DFT results

Calculations on the (0001) surface of ScHfRe3Al (P63mc) with DFT-PBEsol yield an E_surf of 2.41 J m⁻². With DFT-r2SCAN, we obtain for SnTaO₃ (C2) a net magnetic moment μ of 0.00 Bohr magnetons per atom. Calculations on RaBaPt (P3m1) with r2SCAN+rVV10 yield a ρ of 6.72 g cm⁻³, an energy relative to competing phases of -1 meV/atom, a cohesive energy per atom of 3.97 eV per atom and a DOS at the Fermi level of 0.42 per eV per atom. With DFT-HSE06, we obtain for TiTa₃S₆ (P6₃22) a calculated direct band gap of 0.22 eV. With r2SCAN+rVV10, we obtain for RbPb2Br5 (I4/mcm) a ΔEf of -1.32 eV per atom. With r2SCAN+U, we obtain for double perovskite Ca₂MnWO₆ an incompressibility of 145 GPa. Calculations on RuOF₂ (P6/mmm) with DFT-r2SCAN yield a Wulff-averaged surface energy of 0.43 J m⁻², a fraction of the Wulff shape covered by the predominant {hkl} family of 76 %, an equilibrium morphology flatness of 1, a particle elongation (Gibbs–Wulff construction) of 2.17, an equilibrium crystal shape (ECS) sphericity Ψ of 0.85 and an energy of formation of a 5 nm nanocrystal of -1.545 eV per atom. With DFT-HSE06, we obtain for PbGd₁₅O₂₄ (P1) a calculated energy gap of 2.17 eV. With OFR2, we obtain for CrCo₃ (P6₃/mmc) a ρ of 9.22 g cm⁻³ and a DOS at the Fermi level of 0.55 per eV per atom. Calculations on Ag₂GeF₆ (P321) with DFT-HSE06 yield a calculated direct band gap of 4.13 eV, a calculated band gap including spin-orbit coupling of 3.98 eV, a ρ of 4.64 g cm⁻³ and an energy relative to competing phases of 5 meV/atom. Calculations on LiVO₃ (Pca2₁) with r2SCAN+U yield a net magnetic moment μ of 0.00 Bohr magnetons per atom. With DFT-r2SCAN, we obtain for TaNi2Pt (I4/mmm) a ΔEf of -0.48 eV per atom. Calculations on Mg₂HfSn₃I₁₄ (P1) with DFT-HSE06 yield a calculated direct band gap of 2.33 eV and a ρ of 4.34 g cm⁻³. Calculations on La₃Bi₅O₈I₈ (Cmm2) with DD-RSH-CAM with spin-orbit coupling yield a calculated energy gap of 3.13 eV. With DFT-r2SCAN, we obtain for Sc3Sn2N2 (R-3m) a calculated energy gap of 0.00 eV. With DFT-r2SCAN, we obtain for ordered InAs₀.₈P₀.₂ (Cm) a volume per atom of 27.9 Å^3/atom. With DFT-r2SCAN, we obtain for BaIrF₆ (R-3) a modulus of elasticity in shear of 25 GPa and a Young's modulus of elasticity of 63 GPa. Calculations on the (001) surface plane of CaYSc₄O₈ (Pmn2₁) with DFT-r2SCAN yield an E_surf of 1.21 J m⁻². Calculations on Cs₂CoTe₃O₁₂ (R-3m) with r2SCAN+U yield a modulus of elasticity in shear of 77 GPa and a Young's modulus of elasticity of 192 GPa. With DFT-r2SCAN, we obtain for Ce₇Y₂Pt₂Pa₂O₂₄ (Cm) an incompressibility of 185 GPa. With DFT-r2SCAN, we obtain for the (012) surface plane of Ti₂RuIr₂GeSi (I2₁2₁2₁) an E_surf of 2.14 J m⁻². With DFT-r2SCAN, we obtain for Cu2Ga2SF6 (Fd-3m) a ΔEf of -2.02 eV per atom. With r2SCAN+rVV10, we obtain for NaGaGeSe4 (I-4) a modulus of elasticity in shear of 12 GPa and a Young's modulus of elasticity of 31 GPa. Calculations on the (102) surface plane of TiWMn₂Fe₂Si₂ (I-42d) (NSP calculation) with DFT-r2SCAN yield an E_vac − EF of 4.61 eV. Calculations on La₂Ti₃O₉ (C2/m) with r2SCAN+rVV10 yield a volume per atom of 12.4 Å^3/atom. With DD-RSH-CAM, as a correction to r2SCAN, we obtain for the (011) surface plane of Cs₂SnF₄ (Pmmn) a DD-RSH-CAM electron affinity of -0.14 eV and an ionisation potential of the most stable crystal face calculated with DD-RSH-CAM of 6.96 eV. Calculations on SiTeO₄ (P2₁/m) with DFT-HSE06 yield a calculated energy gap of 5.31 eV. Measurements on ZnSe (zincblende, F-43m) find a band gap of 2.67 eV. Calculations on ZnSe (P3) with DFT-HSE06 yield a calculated direct band gap of 2.54 eV. Calculations on ZrSn3O8 (Pmn21) with DFT-HSE06 yield a calculated direct band gap of 3.15 eV and a calculated band gap including spin-orbit coupling of 3.15 eV. With DFT-HSE06, we obtain for Y₇BiCu₁₆O₃₂ (P2) a highest magnetic moment on any atom of 0.71 μ_B, a magnetization of 0.00 T and an E(lowest non-FM order) − E(FM) of -2 meV per magnetic atom. With DFT-r2SCAN, we obtain for the (010) surface plane of Mg₆V₁₁TcO₃₆ (Cm) an E_surf of 0.82 J m⁻². Calculations on ZnSiSb2 (I-42d) with the study of doping limits (r2SCAN, against HSE06's band edges) yield a p-type pinning level E_pin − E_VBM of -0.28 eV and an n-type pinning energy below the CBM of 0.59 eV.